Computed values

Formula	Symmetry	Case	Method	Result	measured
CaCu5-type LaCu5	P6/mmm	-	r²SCAN	average Bader charge of La 1.48 e; average Bader charge of Cu -0.30 e	-
Ba₃Mg₄Ag₂	C2/m, #12	-	r²SCAN	first-neighbor distance r(Mg–Ag) 2.74 Å; first-neighbor distance r(Ba–Ag) 3.43 Å; first-neighbor distance r(Ba–Mg) 3.59 Å	-
C₁₈H₁₆MnN₅O₄	P1̄, #2	-	r2SCAN+rVV10	elastic modulus c45 3.9 GPa; elastic modulus c46 -2.0 GPa; elastic modulus c56 -0.8 GPa	-
V3Ga	Fm-3m	-	r²SCAN	B/G ratio 2.10; longitudinal wave velocity 6.12 km/s; S-wave velocity V_S 3.30 km/s; v_m 3.69 km/s; Debye temp. 456 K; minimum lattice thermal conductivity 1.2 W/m·K	V3Ga (Pm-3n): Debye temperature = 310 K (calorimetric, 0 K value, argon-quenched from 1250 °C)
Rb₃CePu₂Se₆	C2/m, #12	-	HSE	calculated E_g^dir 2.31 eV	-
Nb₃Mn₈Al	Cm, #8	-	r²SCAN	average Bader charge of Nb 0.65 e; average Bader charge of Mn -0.33 e; average Bader charge of Al 0.66 e	-
ordered BI₂Br	Pm, #6	-	r2SCAN+rVV10	m_e* 2.50 m0	-
Co₄MnS₈	C2/m, #12	-	r²SCAN	mean Mn spin magnetic moment including the spin polarization it induces 3.3 μ_B	-
TaAgAu	P4/nmm	-	r²SCAN	ρ × λ (worst axis) 27.4 ×10⁻¹⁶ Ω m²	-
Hf₃NbC₂As₂	P3m1, #156	-	r²SCAN	bulk elastic modulus 189 GPa	-
BaCuMnTe₃	Cmcm, #63	-	r2SCAN+rVV10	orbital-resolved DOS at E_F for Ba 5d (eV⁻¹ per Ba atom) 0.15; orbital-resolved DOS at E_F for Cu 3d (eV⁻¹ per Cu atom) 0.31; orbital-resolved DOS at E_F for Mn 3d (eV⁻¹ per Mn atom) 0.26; orbital-resolved DOS at E_F for Te 5s (eV⁻¹ per Te atom) 0.011; orbital-resolved DOS at E_F for Te 5p (eV⁻¹ per Te atom) 0.68	-
CmCoH₆	R3̄m, #166	-	r²SCAN	Cm local moment m_Cm 6.47 μ_B; magnetic moment at the Co site 0.09 μ_B	-
ZrNb₃V₈	P3m1, #156	-	r²SCAN	shear modulus 21.3 GPa; modulus of elasticity in tension 61.5 GPa; transverse contraction ratio 0.44; density ρ 6.99 g/cm^3; B 182 GPa; universal elastic anisotropy index 0.29	-
RaCa2Y6O12	P-6	-	r²SCAN	splitting of the top two valence bands 0.00 eV	-
SrLaMgIn	P4mm	-	r²SCAN	interband imaginary permittivity ε″ at 0.5 eV 62; interband imaginary permittivity ε″ at 0.75 eV 48; interband imaginary permittivity ε″ at 1 eV 33; interband imaginary permittivity ε″ at 1.25 eV 27; interband imaginary permittivity ε″ at 1.5 eV 23; interband imaginary permittivity ε″ at 2 eV 16	-
Sn₃Ge₂Te₆	R3̄m, #166	-	r2SCAN+rVV10	bulk elastic modulus 37 GPa	-
AgMg₂GaSe₄	I4̄2m, #121	-	r2SCAN+rVV10	silver electric field gradient (V_zz) 4.29 ×10²¹ V/m²; (V_xx − V_yy)/V_zz at the Ag site 0.00; magnesium electric field gradient (V_zz) 0.22 ×10²¹ V/m²; (V_xx − V_yy)/V_zz at the Mg site 0.00; magnitude of the Mg quadrupole coupling constant 1.04 MHz; highest ν_NQR(Mg) 0.313 MHz	-
Rb5EuMo4O16	P2/m	151Eu Mössbauer spectrum	r²SCAN	Eu Mössbauer isomer shift with respect to EuF₃ 1.2 mm/s	-
Zr2In5	P4/mbm	-	r²SCAN	bulk elastic modulus 78 GPa	-
NaLiMn(CO₃)(PO₄)	P2₁, #4	-	r2SCAN+U	carbon electric field gradient (V_zz) 3.01 ×10²¹ V/m²; (V_xx − V_yy)/V_zz at the C site 0.45; phosphorus electric field gradient (V_zz) 1.40 ×10²¹ V/m²; (V_xx − V_yy)/V_zz at the P site 0.58	-
KTP-type KCr(PO₄)F	-	-	r2SCAN+U	hole effective mass along the c axis 6.7 m0; m_h* along b 12 m0; m*_h,a 26 m0	-
MgAu₂F₁₂	C2/c, #15	-	r2SCAN shifted to the HSE06 gap	direct optical absorption onset E_onset at 1 μm⁻¹ 4.31 eV; calculated absorption onset relative to the band gap 0.19 eV; direct optical absorption onset E_onset at 10 μm⁻¹ 4.49 eV; direct absorption coefficient at 589 nm 0.00 per μm; ideal PCE at 0.5 μm absorber thickness (direct transitions only) 0.0 %	-
La₂PtSn	Amm2, #38	-	r²SCAN	interband imaginary permittivity ε″ at 3 eV 11; interband imaginary permittivity ε″ at 5 eV 10	-
Ca4Zr3TaN8	R-3m	-	r²SCAN	density of states at the Fermi level with spin-orbit coupling 0.13 per eV per atom; SOC-corrected cohesive energy 6.13 eV per atom	-
MnFe2Sn3	Cmmm	-	r²SCAN	d_NN(Fe–Fe) 2.66 Å; first-neighbor distance r(Mn–Sn) 2.66 Å; first-neighbor distance r(Fe–Sn) 2.68 Å	-
GaRh5S8	F-43m	-	r²SCAN	Drude plasma frequency 0.96 eV; Fermi velocity v_F (rms) 1.13 ×10⁵ m/s; resistivity–mean free path product (ρλ) 67.7 ×10⁻¹⁶ Ω m²; transport spin polarization P_t -100 %	-
KAg2OsCl8	P-1	-	r2SCAN+rVV10	separation of the two highest valence bands in the VBM spin channel 0.02 eV	-
NiPa₂O₆	Pnnm, #58	-	r2SCAN+U shifted to the HSE06 gap	refractive index along the a axis at 589 nm 2.05; refractive index n_b at 589 nm 2.10; index of refraction along c at a wavelength of 589 nm 2.10	-
Rb5YO4	Pmmn	-	r2SCAN+rVV10	electron effective mass along a 0.45 m0; electron m* (∥ b) 0.47 m0; electron effective mass m_e* along the c direction 0.50 m0	-
Mg₂NiRh₅B₂	P4/mbm, #127	-	r²SCAN	first-neighbor distance r(Rh–B) 2.13 Å; first-neighbor distance r(Ni–Rh) 2.54 Å; first-neighbor distance r(Mg–B) 2.58 Å	-
CsS₃	P1̄, #2	-	r2SCAN+rVV10	elastic modulus c44 10.2 GPa; elastic modulus c55 11.3 GPa; elastic modulus c66 7.5 GPa; elastic modulus c14 -1.6 GPa; elastic modulus c15 1.2 GPa; elastic modulus c16 0.2 GPa	-
Zr₅Fe₂Pt	I4/mcm, #140	-	r²SCAN	calculated band-gap energy (incl. SOC) 0.00 eV	-